Q: What does r²SCAN give for a Ga atom (bonded to 5 O; to 4 O without the defect; 3.55 Å from the defect) at an O vacancy holding one H (charge -1; as H on metal; the missing O was bonded to 3 In and 1 Zn; nearest metals Zn at 2.1 Å, In at 2.3 Å, In at 2.5 Å, In at 2.5 Å and In at 2.8 Å) in low-density amorphous InGaZnO₄ (5.53 g/cm³) (remark: such values missed their lab check; a learned potential made the glass; it may ionize in a larger cell; metals trap two of the electrons, and in HSE06 such forms are almost never as stable as charge +1)?
A: The quadrupole coupling C_Q of ⁷¹Ga is -5.4 MHz and the field-gradient asymmetry η is 0.65.

Task: estimate the HSE result for Si on Ge's site next to a vacancy of Ge in rutile GeO2 (P42/mnm) (charge -2, spin 1, about C1 symmetry, nucleus: O with 2 Ge at 1.90 to 1.91 Å, with the most spin).
Answer: isotropic ¹⁷O hyperfine coupling a -28.2 MHz, axial ¹⁷O hyperfine coupling b (A∥ = a + 2b) -66.4 MHz, net spin on the atom (in its Voronoi cell) 0.881 electrons, net s spin on the atom (in its PAW sphere) 0.014 electrons and net p spin on the atom (in its PAW sphere) 0.711 electrons

Task: estimate the harmonic transition-state theory on rev-vdW-DF2 result for the Ru(0001)-mediated conversion of Ru(cyclo[C(CHCH₃)CHCHCHCHCH])(1,3-CHD)* to Ru(1,3-CHD)* and cyclo[C(CHCH₃)CHCHCHCHCH]* (chd: 1,3-cyclohexadiene) (remark: this method missed its lab check on barriers; the barrier may be too low, as DFT didn't follow the whole path).
Answer: log10 of the backward rate constant in s⁻¹ (300 °C, per site at unit coverages) 5.3

Q: What does transition-state theory with Eckart tunneling on ωB97M-V//ωB97X-D3(BJ) give for the gas-phase protolysis SiCl4 + (CH3)2NNH2 → SiCl3NHN(CH3)2 + HCl (remark: this method missed its lab check on rates)?
A: The log10 of the rate constant in cm³ molecule⁻¹ s⁻¹ (100 °C, high-pressure limit) is -24.5, the log10 of the rate constant in cm³ molecule⁻¹ s⁻¹ (200 °C, high-pressure limit) is -22.5, the log10 of the rate constant in cm³ molecule⁻¹ s⁻¹ (300 °C, high-pressure limit) is -21.2 and the log10 of the rate constant in cm³ molecule⁻¹ s⁻¹ (400 °C, high-pressure limit) is -20.3.

Q: What does DD-PBE0 on HSE06 geometries give for a pair made of a Ti-for-Al substitution and a Ga-for-Al substitution (Ti_Al–Ga_Al) in wurtzite AlN (P6₃mc) (charge 0, spin 1/2, about C1 symmetry, nucleus: Al with 4 N at 1.88 to 1.90 Å, 3.03 Å from the atom with the most spin)?
A: The quadrupole coupling eQVzz/h of ²⁷Al is -1.51 MHz and the net spin on the atom (in its Voronoi cell) is 0.005 electrons.

Q: What does rev-vdW-DF2 give for the step MoBr₄* + H* → MoBr₃* + HBr* on tetragonal MoSi₂(110) terminated by Mo/Si (remark: this method missed its lab check; the saddle is only one stage's, and another may be higher; DFT didn't follow the whole path; the saddle is mainly another motion than the bond's breaking)?
A: The activation barrier from the separately adsorbed reactants is 2.00 eV.

Q: What does binary-encounter-Bethe (BEB) theory on G0W0 levels//ωB97X-D3(BJ) give for gaseous Mn(CF3)(CO)5 (name: pentacarbonyl(trifluoromethyl)manganese) (remark: not checked against measurements)?
A: The peak total electron-impact ionization cross section is 23.3 Å² and the electron energy at the peak of the ionization cross section is 103 eV.

Task: estimate the r²SCAN result for Al on Ti's site in anatase TiO2 (I41/amd) (net spin 1 μB at charge 0 and 0 μB at charge -1) (remark: the same atoms are lower as another defect).
Answer: mass-weighted displacement ΔQ between the charge states (0/-1) 1.88 amu^½ Å and largest displacement of an atom between the charge states (0/-1) 0.16 Å

Task: estimate the RPBE on r²SCAN geometries result for a Ga-for-Hf substitution (Ga_Hf) in HfN (Fm3̄m) (remark: not checked against measurements).
Answer: solution energy (against bulk Ga and bulk Hf) 4.09 eV

Q: What does r²SCAN molecular dynamics give for the N primary knock-on atom (PKA) in BN (h-BN structure, bonded to 3 B, 192-atom cell, 0 K, r2SCAN+rVV10 lattice parameters, PKA direction [1 -0.27 -0.73 -0.74] in four-index notation, 64° off-bond, 0.7 Å impact parameter on the B atom 4.0 Å ahead) (remark: not checked against measurements; from the kinematics of one head-on collision with a free atom)?
A: The minimum Xe ion energy to give the threshold recoil (for any lasting damage) is 81.5 eV and the minimum electron energy to give the threshold recoil (for any lasting damage) is 157 keV.

Task: estimate the r²SCAN result for an O atom (bonded to 4 In at 2.08 to 2.22 Å) in amorphous In-Zn oxide (In:Zn = 2:1) (defect-free, quenched sample 6) (remark: such values missed their lab check; a learned potential made the glass).
Answer: quadrupole coupling C_Q of ¹⁷O 1.74 MHz and field-gradient asymmetry η 0.58

Q: What does HSE06 on r²SCAN geometries give for a Ga atom (bonded to 5 O; to 6 O without the defect; 3.31 Å from the defect) at an O vacancy with one H 2.1 Å away (charge -1; as H on metal; the missing O was bonded to 3 Ga; the metals nearest to the vacant site are Ga at 1.5 Å, Ga at 1.6 Å, Ga at 2.1 Å, Ga at 3.2 Å and Zn at 3.3 Å) in non-crystalline Ga-Zn oxide of metal composition Ga:Zn = 5:1 (remark: such values missed their lab check; a learned potential made the glass; metals trap two of the electrons)?
A: The quadrupole coupling C_Q of ⁷¹Ga is 27.0 MHz.

Q: What does HSE give for Si on C's site next to interstitial H in 4H-SiC (P63mc) (on the quasi-cubic site of C, net spin 1 μB at charge 0 and 0 μB at charge -1, in a metastable form at charge 0) (remark: one charge is never the lowest (negative U))?
A: The mass-weighted displacement ΔQ between the charge states (0/-1) is 0.80 amu^½ Å and the largest displacement of an atom between the charge states (0/-1) is 0.09 Å.

Task: estimate the DD-r²SCAN + one-dimensional multiphonon theory with HSE06 coupling result for Ge on La's site in hexagonal La2O3 (P-3m1) (net spin 1 μB at charge 0 and 0 μB at charge -1, in a metastable form at charge -1) (remark: one charge is never the lowest (negative U); one vibration describes it poorly; the host also self-traps holes; other routes probably dominate; such values missed their lab check badly, and real capture can be far faster).
Answer: direct multiphonon capture cross-section at 300 K (hole capture at charge -1) 3.4e-22 cm²

Q: What does r²SCAN give for an H atom (neighbours Ga at 1.53 Å (which has 3 O), In at 2.29 Å (6 O); nearest O at 2.57 and 2.59 Å; H at 2.00 Å) at an O vacancy holding two H (charge 0; as two H on metals; the missing O was bonded to 1 In and 2 Ga; nearest metals Ga at 2.0 Å, Ga at 2.1 Å, In at 2.4 Å, In at 2.9 Å and Ga at 3.6 Å) in amorphous In-Ga oxide (In:Ga = 2:1) (remark: such values missed their lab check, which had only other elements; a learned potential made the glass)?
A: The quadrupole coupling C_Q of ²H is 0.089 MHz and the field-gradient asymmetry η is 0.23.

Q: What does PBE0-D3(BJ)/SMD//B3LYP-D4 with 12 explicit outer waters give for the aqueous equilibrium [Ru(C2H3O2)(H2O)5]⁺ ⇌ [Ru(C2H3O2)(OH)(H2O)4] + H⁺ (ligand, in any protonation state: acetate) (remark: the same calculation in ωB97M-V/SMD missed its lab check; the method's mean absolute error on like measurements is 2.2 log units)?
A: The pKa at 25 °C is 8.9.

Task: estimate the RPBE on rescaled r²SCAN geometries result for a freestanding 0.73 nm (100) film of PtAl (P2₁3) (6-atomic-layer slab, both sides Al/Pt-terminated and cleaved 0.92 Å above the next Al/Pt plane, top side covered by an ordered Cl overlayer (4.2 atoms nm⁻²), at 300 K, current parallel to the more conductive in-plane <100> axis) (remark: not checked against measurements).
Answer: ballistic conductance per width (Fermi level shifted by -0.2 eV) 3.83 G₀/nm, ballistic conductance per width (Fermi level shifted by -0.1 eV) 3.58 G₀/nm, ballistic conductance per width (Fermi level shifted by +0.1 eV) 4.09 G₀/nm and ballistic conductance per width (Fermi level shifted by +0.2 eV) 4.41 G₀/nm

Q: What does LDA give for wurtzite AlN with Ca on 8.33% of the cation sites and Hf on 8.33% of the cation sites ((0001) film at 0% biaxial strain, one quasi-random Al40Ca4Hf4N48 cell, uniform polarization reversal through the layered hexagonal structure) (remark: not checked against measurements)?
A: The switching barrier is 325.5 meV per formula unit, the energy of the reversed state relative to the start, with the dopants left in place is 15.1 meV per formula unit and the spontaneous polarization (half the charge switched along c) is 123.2 μC/cm².

Task: estimate the PW6B95-D3(BJ)//ωB97X-D3(BJ) result for the reactant complex of the gas-phase abstraction MoHCp(CO)3 + Cl → MoCp(CO)3 + HCl (doublet spin state) (remark: not checked against measurements).
Answer: enthalpy at 298 K relative to the separated reactants -105.9 kJ/mol

Task: estimate the PBE0-D3(BJ)/SMD//B3LYP-D4 with no outer waters result for the aqueous conversion of [MoO(C6H5O7)(H2O)2] (distorted octahedral, doublet, ligand bound by 1 alcohol O and 2 carboxyl O, protonated at carboxyl O) to [MoO(C6H6O7)(OH)(H2O)] (octahedral, doublet, ligand bound by 1 alcohol OH and 2 carboxyl O, protonated at carboxyl O and coordinated alcohol O) (balanced by liquid water; ligand, in any protonation state: citrate) (remark: not checked against measurements).
Answer: standard Gibbs energy change at 25 °C -3.4 kJ/mol

Task: estimate the PBEsol on rescaled r²SCAN geometries result for interstitial C diffusion in NbN (P6̄m2) (resting state: C_N + kicked-out N) (remark: not checked against measurements).
Answer: migration barrier for diffusion in three dimensions (without zero-point energy) 3.01 eV and migration barrier for diffusion in three dimensions (with zero-point energy from r2SCAN) 2.96 eV

Task: estimate the r²SCAN+rVV10 result for Hf(NEtMe)4 adsorbed on bare β-Si3N4(0001) (molecular adsorption, coverage 0.67 nm⁻²) (remark: partly dissociated, with a bond stretched by over 18%; the surface is metastable, as it has a lower form).
Answer: shortest bond from adsorbate Hf to surface N 2.30 Å, shortest bond from adsorbate N to surface Si 1.79 Å, largest change in Hf-N bond length on adsorption 0.457 Å, largest change in C-N bond length on adsorption 0.057 Å and largest change in C-H bond length on adsorption -0.020 Å

Q: What does r²SCAN give for a hydroxyl's O at interstitial H (charge -1; with two electrons trapped on metals) in non-crystalline In-Ga oxide of metal composition In:Ga = 1:5 (remark: such values missed their lab check; a learned potential made the glass; some sites may ionize in a larger cell; some sites aren't minima in HSE06; most sites include a lasting rearrangement of the glass; most sites are probably less stable than at charge +1)?
A: The size of the quadrupole coupling C_Q of ¹⁷O (mean over 33 sites) is 6.08 MHz, the size of the quadrupole coupling C_Q of ¹⁷O (lowest of 33 sites) is 3.97 MHz, the size of the quadrupole coupling C_Q of ¹⁷O (highest of 33 sites) is 7.33 MHz, the scatter (1σ) of the size of the quadrupole coupling C_Q of ¹⁷O (over 33 sites) is 0.83 MHz, the size of the quadrupole coupling C_Q of ¹⁷O (mean over the 11 sites where it's bonded to 2 Ga) is 6.17 MHz and the size of the quadrupole coupling C_Q of ¹⁷O (mean over the 4 sites where it's bonded to 3 Ga) is 5.75 MHz.

Task: estimate the r²SCAN result for an O atom (bonded to 2 Ga and 1 Zn; 2.79 Å from the defect) at interstitial H (charge -1; as a hydroxyl; nearest metals Ga at 2.5 Å, Ga at 2.5 Å, Ga at 2.6 Å, Ga at 3.0 Å and Ga at 3.1 Å) in amorphous Ga-Zn oxide (Ga:Zn = 2:1) (remark: such values missed their lab check; a learned potential made the glass; metals trap two of the electrons; includes a lasting rearrangement of the glass).
Answer: quadrupole coupling C_Q of ¹⁷O 5.45 MHz and field-gradient asymmetry η 0.41